DFT results

crystal & space group & theory & calculated fundamental gap including spin–orbit effects [eV] \\
\hline
TaCrNi14 & P4/mmm & DFT (r2SCAN) & 0.00 \\
Ra3Nb2S7 & I4/mmm & hybrid DFT (HSE06) & 0.00 \\
TlMn3Se5 & C2/m & DFT (r2SCAN) & 0.00 \\
Tl2Ta2O7 & Fd-3m & hybrid DFT (HSE06) & 0.00 \\
Mg9GaSn2 & P4/mmm & DFT (r2SCAN) & 0.00 \\
SrPd2AuGe & P4/nmm & DFT (r2SCAN) & 0.00 \\
BaSc2Bi2O & P4/mmm & hybrid DFT (HSE06) & 0.00 \\
KNaPa2S5 & I4/mcm & DFT (r2SCAN) & 0.00 \\